monoclinic Sn5 Te6 in C2/m, #12 / HISS / average DOS within approximately ±0.4 eV of the Fermi level 0.432 states/eV per atom
AuCu4Mg3Zn in Fmm2 / DFT-PBEsol / average DOS within approximately ±0.4 eV of the Fermi level 0.293 states/eV per atom / E_mix (ref. AuCu4Zn4 and AuCu4Mg4, both I4/mmm) -9.784 meV per atom
tetragonal Ba2 Cu1 Ga7 in P4mm, #99 / DFT-PBEsol (remark: doubtful) / average DOS within approximately ±0.4 eV of the Fermi level 0.347 states/eV per atom
Mg4Ta3TiN8 in R-3m, neutral Mg vacancy (site 1 of 2), 32-atom cell / DFT-PBEsol / average DOS within approximately ±0.4 eV of the Fermi level 0.237 states/eV per atom
orthorhombic Bi2 In1 O4 Sc3 in Amm2, #38 / DFT-PBEsol / average DOS within approximately ±0.4 eV of the Fermi level 0.155 states/eV per atom / shear modulus (VRH average) 27.69 GPa / Young's modulus (Voigt–Reuss–Hill average) 73.33 GPa / highest Γ-point phonon frequency of the simulation cell 666.9 cm^-1 / polycrystalline Poisson's ratio ν (Hill average) 0.324 / isotropic aggregate VP 3.912 km s⁻¹
rhombohedral N1 S3 Se3 Y8 in R-3m, #166 / HISS / average DOS within approximately ±0.4 eV of the Fermi level 0.281 states/eV per atom
hexagonal Fe3 Sc2 Si1 in P6_3/mmc, #194, point defect As_Si, site fraction 1/6 / DFT-PBEsol / average DOS within approximately ±0.4 eV of the Fermi level 0.768 states/eV per atom / spin polarization around the Fermi energy -6.18 % / total magnetization of the cell 21.86 μ_B / largest atomic spin magnetic moment 1.468 μ_B
tetragonal Ag1 O2 Sr1 in P4/mmm, #123 / optB88-vdW / average DOS within approximately ±0.4 eV of the Fermi level 0.166 states/eV per atom
trigonal Al2 C6 Hf1 Nb7 in P3m1, #156, point defect Hg_Al (next to 6 Al and 6 Nb), x_Hg = 25% / OFR2 / average DOS within approximately ±0.4 eV of the Fermi level 0.281 states/eV per atom
tetragonal Ga4 Ir1 Pd3 Y2 in P-4m2, #115, point defect Si_Ga (site 2 of 3), site fraction 1/12 / DFT-r2SCAN / average DOS within approximately ±0.4 eV of the Fermi level 0.500 states/eV per atom
orthorhombic Mo3 Nb1 Ta4 in Pmmm, #47, point defect Mo_Ta^× (next to 4 Mo and 4 Nb), 32-atom supercell / r2SCAN+SOC / average DOS within approximately ±0.4 eV of the Fermi level 0.856 states/eV per atom
monoclinic Fe1 Mg8 Pd8 Pt11 in Cm, #8 / DFT (LDA) / average DOS within approximately ±0.4 eV of the Fermi level 0.620 states/eV per atom / spin polarization around the Fermi energy -12.16 % / largest atomic spin magnetic moment 2.970 μ_B
Ti2NAs in P63/mmc, neutral As vacancy, 32-atom cell / DFT-PBEsol / average DOS within approximately ±0.4 eV of the Fermi level 0.472 states/eV per atom
orthorhombic Ca1 Ga2 Sn1 in Pnma, #62, point defect Ge_Sn, site fraction 1/8 / vdW-DF2 / average DOS within approximately ±0.4 eV of the Fermi level 0.282 states/eV per atom
monoclinic Hf3 Ir10 Ta3 in P2/m, #10 / LAK / average DOS within approximately ±0.4 eV of the Fermi level 0.407 states/eV per atom
rhombohedral Ag5 Sn1 in R32, #155, point defect Cu_Ag (next to 10 Ag and 2 Sn), site fraction 1/20 / DFT-r2SCAN / average DOS within approximately ±0.4 eV of the Fermi level 0.271 states/eV per atom
monoclinic La1 Ni2 Sc1 Sn2 in C2/m, #12, point defect C_i^×, 24-atom supercell / rMS-RPBEl / average DOS within approximately ±0.4 eV of the Fermi level 0.556 states/eV per atom
LaCuO3 in R-3c, Sb substituting for Cu, 1 in 8 / DFT-r2SCAN / average DOS within approximately ±0.4 eV of the Fermi level 0.266 states/eV per atom
AgInSe2 in R-3m, Sc substituting for Ag, 14.3% Sc / DFT-r2SCAN / average DOS within approximately ±0.4 eV of the Fermi level 0.154 states/eV per atom
orthorhombic Ca3 Sn5 in Cmcm, #63 / SCAN+rVV10 / average DOS within approximately ±0.4 eV of the Fermi level 0.373 states/eV per atom
Ba2AgB2O6 in C2/m / vdW-DF-cx / average DOS within approximately ±0.4 eV of the Fermi level 0.120 states/eV per atom
monoclinic C3 N2 Zr5 in C2/m, #12, point defect Nb_Zr (site 3 of 3), site fraction 1/15 / DFT-PBEsol / average DOS within approximately ±0.4 eV of the Fermi level 0.255 states/eV per atom
tetragonal Ag3 Ca4 Mg1 in P4/mmm, #123, point defect V_Ca^×, 32-atom supercell / DFT-PBEsol / average DOS within approximately ±0.4 eV of the Fermi level 0.689 states/eV per atom
tetragonal Au1 In3 Zr4 in P4/mmm, #123, point defect Hf_Zr (next to 8 In and 4 Zr), site fraction 1/16 / r2SCAN+SOC / average DOS within approximately ±0.4 eV of the Fermi level 0.625 states/eV per atom
trigonal Pt1 S1 Se1 in P3m1, #156 / DFT (LDA) / average DOS within approximately ±0.4 eV of the Fermi level 0.177 states/eV per atom
ScTi2Co3 in P4/mmm / OFR2 / average DOS within approximately ±0.4 eV of the Fermi level 0.559 states/eV per atom / spin polarization around the Fermi energy 53.74 % / largest atomic spin magnetic moment 1.053 μ_B
NbSe4 in C2/c, Ta substituting for Nb, 1 in 6 / HISS (remark: doubtful: the cells may differ in a second way, such as a distortion that only some of them made, so their differences needn't come from the stated change) / average DOS within approximately ±0.4 eV of the Fermi level 0.121 states/eV per atom
cubic Hf1 Zn4 Zr1 in F-43m, #216, point defect Y_Hf, site fraction 1/4 / r2SCAN+rVV10 / average DOS within approximately ±0.4 eV of the Fermi level 0.873 states/eV per atom
cubic Ag1 Pd6 Pt1 in Fm-3m, #225 / OFR2 / average DOS within approximately ±0.4 eV of the Fermi level 1.343 states/eV per atom
cubic Fe1 Ir3 in Pm-3m, #221, point defect Mo_Fe, site fraction 1/8 / DFT-PBEsol (remark: doubtful) / average DOS within approximately ±0.4 eV of the Fermi level 1.086 states/eV per atom / spin polarization around the Fermi energy 11.91 % / total magnetization of the cell 13.72 μ_B / largest atomic spin magnetic moment 2.532 μ_B
tetragonal Au7 Ga1 Sb2 Sn2 in I4/mmm, #139, point defect Ga_Au^× (10-fold site), 24-atom supercell / DFT-PBEsol / average DOS within approximately ±0.4 eV of the Fermi level 0.436 states/eV per atom
cubic Cu3 Mo1 Te4 in P-43m, #215, point defect Cu_i^×, 32-atom supercell / DFT-PBEsol / average DOS within approximately ±0.4 eV of the Fermi level 0.654 states/eV per atom